Crystal & Symmetry & System & Theory & Remark & Result & observed \\
\hline
RbCl$_3$ & P$\bar{1}$, triclinic & selenium-for-chlorine substitution (Se$_\text{Cl}$) (site 2 of 3), 1 out of 18 & r²SCAN & - & total spin moment m$_s$ of the cell 1 Bohr magnetons; maximum local spin moment 0.464 Bohr magnetons & - \\
Mn3Co & I4/mmm & (100) surface, 8.7 Å film & MEAM (force field) & - & γ$_{surf}$ 1.70 J/m² & - \\
BaSrRu$_2$Ir$_2$O$_{12}$ & C2, monoclinic & - & PBEsol & - & average DOS within approximately ±0.4 eV of the Fermi level 0.541 states/eV per atom; spin polarisation near the Fermi level 10.45 %; maximum local spin moment 0.762 Bohr magnetons; energy of mixing ΔE$_{mix}$ (reference states: SrRuIrO$_6$ and BaRuIrO$_6$, both in space group P312) 4.125 meV per atom & - \\
Ru$_2$Ni$_3$Cu$_2$ & R3m, rhombohedral & (11$\bar{2}$0) slab, 6.4 Å thick & MACE-MPA-0 (machine-learned potential) & - & γ$_{surf}$ 2.15 J/m² & - \\
TiCuSb & I4/mmm, tetragonal & (001) slab, 6.7 Å thick & HSE06 & - & electron work function 3.70 eV & - \\
Cd$_6$HgS$_5$Se$_2$ & R3m, rhombohedral & neutral sulfur monovacancy (V$_\text{S}$) (site 5 of 5), vs. pure elements, 42 atoms/cell & PET-MAD-S 1.6+D3(BJ) (machine-learned potential) & - & formation energy E$_f$ 3.13 eV & - \\
Sr$_2$Zr$_3$O$_8$ & C2/m, monoclinic & - & LAK & - & calculated widest gap in the density of states around E$_F$ 4.575 eV; calculated ε(lowest unoccupied) − ε(highest occupied) 4.575 eV & - \\
Ac2S2Te & P-3m1 & (11-20) surface, 4.8 Å film & HSE06 & - & calculated minimum direct energy gap 2.976 eV & - \\
AgTaSeS2 & Cmcm & - & r²SCAN & - & cell volume per atom 20.0 Å³/atom & - \\
Ca$_2$Mg$_3$Au$_2$Ga & Cm, monoclinic & (010) slab, 10.9 Å thick & WC & - & calculated band-gap energy 0.00 eV & - \\
Hg$_2$ZnSeTe$_2$ & Cm, monoclinic & (010) slab, 8.8 Å thick & MS1 & - & E$_{vac}$ − E$_{CBM}$ 4.21 eV & - \\
W2Ir3Co3 & Amm2 & Ag substituting for Ir (site 1 of 2), 1 in 12 & BEEF-vdW & - & average DOS within approximately ±0.4 eV of the Fermi level 0.732 states/eV per atom; spin polarisation near the Fermi level -4.99 %; total spin moment m$_s$ of the cell 7.61 Bohr magnetons; maximum local spin moment 1.001 Bohr magnetons & - \\
B2 PdAl & Pm$\bar{3}$m, cubic & copper-for-aluminum substitution (Cu$_\text{Al}$), 1 out of 16 & HSEsol & - & average DOS within approximately ±0.4 eV of the Fermi level 0.264 states/eV per atom & - \\
InMnF$_3$ & C2/m, monoclinic & (100) slab, 21.6 Å thick & LDA+U & not the ground state & maximum local spin moment 4.689 Bohr magnetons & - \\
InGaZnO$_4$ & R3m, rhombohedral & selenium-for-gallium substitution (Se$_\text{Ga}$), 1 out of 4 & vdW-DF-C09 & - & total spin moment m$_s$ of the cell 1 Bohr magnetons; maximum local spin moment 0.497 Bohr magnetons & - \\
MgYPdAu & F$\bar{4}$3m, cubic & (110) slab, 11.9 Å thick & optB86b-vdW & doubtful: it includes the strain energy of another functional's geometry & γ$_{surf}$ 1.20 J/m² & - \\
ZrS$_2$ & P2$_1$/m, monoclinic & - & optB88-vdW & doubtful: it includes the strain energy of another functional's geometry & E$_{form}$ -1.85 eV atom⁻¹ & ZrS2 (hexagonal, P-3m1): formation enthalpy -577.4 kJ/mol, or -1.995 eV/atom (298 K) \\
Ba$_3$Pd$_2$Zn$_4$ & C2/m, monoclinic & nickel-for-zinc substitution (Ni$_\text{Zn}$) (next to 1 Pd and 2 Zn), 1 out of 12 & PBEsol & - & average DOS within approximately ±0.4 eV of the Fermi level 0.583 states/eV per atom & - \\
SrYPb$_6$ & Fm$\bar{3}$m, cubic & - & PET-OMAD-S (machine-learned potential) & - & polycrystalline shear wave velocity 1.295 km s⁻¹; elastic-constant Debye temperature T$_D$ 140.9 K & - \\
TaCoSi & Pnma & Al substituting for Si, 1 in 8 & HSE12s & - & average DOS within approximately ±0.4 eV of the Fermi level 0.242 states/eV per atom & - \\
FeCo$_3$ & Pm$\bar{3}$m, cubic & - & HISS & - & calculated band-gap energy 0.00 eV & - \\
Ruddlesden–Popper Sr$_3$Ti$_2$O$_7$ & I4/mmm, tetragonal & - & AK13 & - & calculated widest gap in the density of states around E$_F$ 2.416 eV; calculated ε(lowest unoccupied) − ε(highest occupied) 2.416 eV & band gap 3.2 eV (layered perovskite) \\
Sc$_2$Rh$_4$ZnGa & P4/mmm, tetragonal & - & r²SCAN & - & average DOS within approximately ±0.4 eV of the Fermi level 0.313 states/eV per atom & - \\
Mg2La3Ag & P4/mmm & (110) surface, 11.0 Å film & HSEsol & - & calculated band-gap energy 0.00 eV & - \\